DFT results

Q: What does PBEsol give for NbRuCo₂ [P4/mmm]?
A: The lowest q = 0 optical phonon frequency ν_opt (minus sign if imaginary) is 163.0 cm^-1.

Q: What does GW (G₀W₀@HSE06) give for Ba₂CdB₂O₆ [C2/m]?
A: The theoretical VBM–CBM gap is 5.8 eV.